β-Ga2O3 (C2/m) with Mo on 4.17% of the Ga sites (1.6×10²¹ cm⁻³), periodic array of neutral dopants, site beside 6 O, at the undoped r2SCAN lattice, no spin-orbit coupling by TASK on r2SCAN geometries (remark: not checked against measurements) -> magnetic moment per dopant 3 μB, magnetic moment on Mo 2.64 μB, magnetic moment on Mo's neighbors -0.02 μB
gas-phase reaction Al(CH3CH(CH3)O)(CH3)2 + SiH3NHSiH3 → Al(N(SiH3)2)(CH3)2 + CH3CH(CH3)OH, second reactant: a molecular model of an imide bridge; surface modeled: silicon nitride by ωB97X-D3(BJ) -> Al-N distance (new bond in the first product) 1.80 Å, Al-N Mayer bond order (new bond in the first product) 1.03, Hirshfeld charge on the Al in the first product 0.61 e, H-O distance (new bond in the second product) 0.96 Å, H-O Mayer bond order (new bond in the second product) 0.98
gas-phase ion-pair formation e⁻ + InMe2(NH3) → InMe2⁻ + NH3⁺ + e⁻ by CCSD(T)//ωB97X-D3(BJ) (remark: not checked against measurements) -> thermochemical threshold energy at 0 K 9.33 eV
2H-WSe2 (space group P63/mmc, No. 194), Cl_{Se} center by r2SCAN+rVV10 with HSE06 band edges (remark: a further charge may be stable; this method missed its lab check) -> highest stable charge 1 e, lowest stable charge 0.00 e
gaseous GaCl2(OSiMe3) by PBE0-D3(BJ) -> shortest Ga-Cl distance (centre to ligand) 2.103 Å, longest Ga-Cl distance (centre to ligand) 2.117 Å, Ga-O distance (centre to ligand) 1.738 Å, intrinsic atomic orbital charge on the central Ga 0.98 e, Bader charge on the central Ga 1.73 e
hydroxylated monoclinic HfO2(-111) surface (2.3 terminal OH/nm², 2.3 bridging OH/nm²), Si atom (bonded to 3 O and C, and to O of the surface) of intact adsorbed SiPh(OMe)3, areal coverage of 0.76 per square nanometer by r2SCAN ΔSCF on r2SCAN+rVV10 geometries (remark: its lab check passed, but had no case like this) -> core-level Si 2p3/2 binding energy (from the vacuum level of the adsorbate-free surface, calibrated to one measured line) 107.19 eV
Ta2Si (space group I4/mcm), 0.2 at.% excess Ta by RPBE + transition-state theory with r2SCAN vibrations (remark: the same calculation in r2SCAN missed its lab check on diffusion in compounds; a lower path may exist) -> Arrhenius activation energy at 300 °C of the net-transport (not tracer) diffusivity of Si (in the basal plane) 5.11 eV, log10 of the net-transport (not tracer) diffusivity of Si in cm²/s at 100 °C (in the basal plane) -69.4, log10 of the net-transport (not tracer) diffusivity of Si in cm²/s at 300 °C (in the basal plane) -45.2, log10 of the net-transport (not tracer) diffusivity of Si in cm²/s at 400 °C (in the basal plane) -38.6
the reaction Ru(chd)(CO)3(g) + 2 [Al(CH3)2Cl]2(g) → RuAl2(s) + 2 Al(CH3)Cl2(g) + chd(g) + 3 CO(g) + 6 CH3(g), chd: 1,3-cyclohexadiene by r2SCAN+rVV10//rev-vdW-DF2 (remark: this method missed its lab check, putting depositions too far uphill) -> electronic reaction energy 13.70 eV, reaction free energy with each gas at 1 bar (200 °C) 6.58 eV, reaction free energy with each gas at 1 bar (300 °C) 5.27 eV, reaction free energy with each gas at 1 bar (400 °C) 3.99 eV
initially clean InP(110) with 2.0 adsorbed HBr molecules per nm², 1.47 nm² surface cell by r2SCAN+rVV10 -> mean Bader charge (added H bonded to 1 P) -0.45 e, mean H-P bond length (added H bonded to 1 P) 1.415 Å
a Si dangling bond (backed by two O and one Si) with added F near the interface of SiO2 on Si0.75Ge0.25(110) strained to Si, 1.4 Å into the amorphous SiO2 from interface 1 by DFT (r2SCAN) (remark: one site in one model; the site was built around H, so may be tight; a lower structure may be missing; not checked against measurements) -> passivation reaction energy (negative if exothermic) exchanging atoms with F2 molecules (Fermi level at mid-gap of Si0.75Ge0.25) -5.83 eV, passivation reaction energy (negative if exothermic) from HF, releasing 1/2 H2 (Fermi level at mid-gap of Si0.75Ge0.25) -3.01 eV
oxygen atom transfer between Ni(CO)3 and N2O to give NiO(CO)3 and N2 in the gas phase by r2SCAN-D4//ωB97X-D3(BJ) (remark: the same calculation in ωB97M-V missed its lab check on transition metals' reaction enthalpies; a species has a lower, rearranged form) -> reaction enthalpy at 298 K 5.7 kJ/mol
cubic AlAs, B_{Al} center, neutral charge state by PBEsol (partly with r2SCAN force constants) + T-matrix and Boltzmann transport (remark: the same calculation in r2SCAN missed its lab check) -> threshold defect concentration (lowering the lattice thermal conductivity at 300 K by 10%) 1.3e+19 cm⁻³, threshold defect concentration (lowering the lattice thermal conductivity at 300 K by 50%) 2.2e+20 cm⁻³
amorphous gallium zinc oxide with an atomic Ga:Zn ratio of 1:2, Zn atom (bonded to 4 O; 2.99 Å from the defect) at interstitial H (charge -1; as a hydroxyl; nearest metals Ga at 2.4 Å, Zn at 2.5 Å, Zn at 2.5 Å, Zn at 2.6 Å and Zn at 3.0 Å) by LAK on r2SCAN geometries (remark: such values missed their lab check; a learned potential made the glass; it may ionize in a larger cell; metals trap two of the electrons, and in HSE06 such forms are almost never as stable as charge +1) -> quadrupole coupling C_Q of ⁶⁷Zn -17.4 MHz
splitting of CCHCHC(O)CHC* into co-products CHCHC* and CCHCO* on the (10-15) face of ruthenium by optB88-vdW//rev-vdW-DF2 (remark: the same calculation in rev-vdW-DF2 missed its lab check) -> activation barrier from the adsorbed reactant 0.58 eV
InGaZnO4 (amorphous, low density, 5.24 g/cm³), Ga atom (bonded to 4 O; 3.20 Å from the defect) at an O vacancy holding one H (charge +1; as H on metal; the missing O was bonded to 2 Ga and 1 Zn; nearest metals Ga at 1.9 Å, Zn at 2.7 Å, Ga at 3.1 Å, Zn at 3.2 Å and Ga at 3.3 Å) by LAK on r2SCAN geometries (remark: such values missed their lab check; a learned potential made the glass) -> quadrupole coupling C_Q of ⁷¹Ga -18.3 MHz
V_N near the Si3N4/Si(001) interface, 0.3 Å into the amorphous Si3N4 from interface 1, total charge +1, reaction: among the atoms of the N vacancy + H2, a step that breaks H-H and forms Si-H, Si-N and Si-H by DFT (r2SCAN) (remark: one path at one site in one model; not checked against measurements) -> reaction energy (final less initial state) -2.21 eV
free-standing TiO2(101) thin film (rutile, P42/mnm, 5 cation layers), unpassivated by r2SCAN+rVV10 (remark: not checked against measurements; these methods wrongly put other TiO2 phases below rutile) -> energy relative to the bulk rutile (P42/mnm) phase 470.7 meV per cation
gas-phase dissociation SnEt2Cl⁺ → SnEt2⁺ + Cl by ωB97M-V//ωB97X-D3(BJ) (remark: not checked against measurements) -> dissociation energy at 0 K 3.71 eV
polar orthorhombic ZrO2 (space group 29) with cation-site B at 12.5% and compensating O vacancies on 3.12% of the O sublattice, unstressed, disorder represented by a single Zr28B4O62 quasirandom cell by DFT (PBEsol) (remark: not checked against measurements; the polar phase is strongly distorted) -> lattice constant a 5.235 Å, lattice constant b 5.113 Å, lattice constant c 5.019 Å
4H-SiC, (O_{C} + O_{C}) complex, 4H polytype, charge -1, spin 1/2, on the hexagonal site of C and the hexagonal site of C, about C1 symmetry, nucleus: Si with 1 O at 1.86 Å and 3 C at 1.92 to 1.94 Å, with the most spin by DD-PBE0 on HSE06 geometries -> net spin on the atom (in its Voronoi cell) 0.229 electrons
gaseous InMe3(NMe3), name: trimethyl(trimethylamine)indium by ωB97M-V without VV10//ωB97X-D3(BJ) -> dipole moment 3.89 D
O_i near the a-SiO2/a-InGaZnO4 interface, 0.4 Å into the amorphous InGaZnO4 from interface 2, bonded to 1 O + 1 Si at charge +1, bonded to 1 Si + 1 Zn at charge -2 by hybrid DFT (HSE06) (remark: one site in one model; a metastable level; the glass itself may hold the carrier; the defect moves or rebonds away from this site; this method missed its lab check) -> transition level above valence band of amorphous InGaZnO4 (0/-1) 2.09 eV, transition level below conduction band of amorphous InGaZnO4 (0/-1) 0.53 eV, transition level above valence band of amorphous SiO2 (0/-1) 3.25 eV, transition level below conduction band of amorphous SiO2 (0/-1) 4.22 eV
beta-Si3N4 (space group P63/m), C on Si's site next to O on N's site, charge -2, spin 1/2, on the N site with 3 Si at a mean 1.74 Å, about C1 symmetry, nucleus: Si with 4 N at 1.72 to 1.74 Å, 2.51 Å from the atom with the most spin by DD-PBE0 on HSE06 geometries (remark: the isotropic part lacks core polarization) -> isotropic ²⁹Si hyperfine coupling a -10.4 MHz, axial ²⁹Si hyperfine coupling b (A∥ = a + 2b) -0.95 MHz
the aqueous cleavage of the Si-N bond of Si(NH2)3-NHSiH3 (a cluster model of silicon nitride) by water (helped by NH3), 3 further explicit waters, etchant at 1 mol/L, associative path by ωB97M-V/C-PCM//B3LYP-D4 (remark: this method missed its lab check) -> Gibbs energy of the reactant complex relative to the separated reactants (25 °C) 29.9 kJ/mol, Gibbs energy of the intermediate relative to the separated reactants (adduct, 25 °C) 76.0 kJ/mol, Gibbs energy of the second transition state relative to the separated reactants (Si-N breaks and H transfer, 25 °C) 88.0 kJ/mol, Gibbs energy of the product complex relative to the separated reactants (25 °C) -17.1 kJ/mol
the reaction HF* → F* + H* on Mo(110) precovered with 11.6 C per nm², 1.12 nm² cell by harmonic transition-state theory on rev-vdW-DF2 (remark: this method missed its lab check on clean surfaces' barriers; the layer has a lower arrangement that the search missed; the surface itself rearranges; counts from the reactant's rearranged layer; the search may have missed a lower arrangement of the layer; may include a further rebuilding of the surface; any barrier to entering the layer is left out) -> log10 of the reaction probability per collision from the gas (300 °C, if the layer doesn't block it) -0.5
surface dissociation step SiClF* + * → SiCl* + F* on Ni/Si-terminated NiSi(111) by r2SCAN+rVV10//rev-vdW-DF2 (remark: the same calculation in rev-vdW-DF2 missed its lab check; the surface itself rearranges) -> activation barrier from the adsorbed reactant 0.34 eV
Σ9 (771)/(-5-57) [1-10] asymmetric tilt boundary in an fcc silver bicrystal by DFT (r2SCAN) (remark: this method missed its lab check; a lower structure may exist) -> grain boundary energy 0.467 J/m², excess volume per area 0.29 Å
the reaction SiHF3* → SiHF2* + F* on Si-terminated Mo3Si(110) by rev-vdW-DF2 (remark: this method missed its lab check) -> activation barrier from the adsorbed reactant 0.72 eV, energy of the transition state relative to the gas-phase reactant -0.06 eV
gas-phase dissociative electron attachment e⁻ + MoCl(NMe2) → Mo(NMe2) + Cl⁻ by B2GP-PLYP-D3(BJ)//ωB97X-D3(BJ) (remark: not checked against measurements) -> thermochemical threshold energy at 0 K 1.15 eV
cobalt–tellurium neutral-atom pair in isolation, lowest electronic state found, relative to the separated-atom limit by scalar-relativistic Hartree-Fock (remark: not checked against measurements) -> interaction energy (0.3 Å apart) 8731.6 eV, interaction energy (0.35 Å apart) 5894.5 eV, interaction energy (0.4 Å apart) 4124.3 eV, interaction energy (0.45 Å apart) 2969.6 eV, interaction energy (0.5 Å apart) 2126.5 eV, interaction energy (0.6 Å apart) 1138.8 eV
surface Si vacancy on Ir/Si-terminated IrSi(010) (MnP structure), ideal bulk-truncated surface by RPBE (remark: the same calculation in r2SCAN missed its lab check on pure metals' adatoms; the perfect crystal would probably distort at 0 K; a lower path may exist; this ideal face wouldn't be stable in equilibrium; the crystal distorts easily, so it may depend on the cell; may not be converged with the cell's size) -> activation energy of diffusion, formation plus migration (along [100], stoichiometric crystal at 300 °C) 1.60 eV, activation energy of diffusion, formation plus migration (across [100], stoichiometric crystal at 300 °C) 1.66 eV
MgCl2 surface with (10-14) orientation, reaction Mg(CO)2* + 2 Cl* → Mg vacancy + MgCl2(CO)2(g) at a top Mg atom (originally bonded to 5 Cl), 1.56 nm² surface cell by rev-vdW-DF2//r2SCAN+rVV10 (remark: not checked against measurements; a state may be metastable) -> desorption energy of the etch product 2.27 eV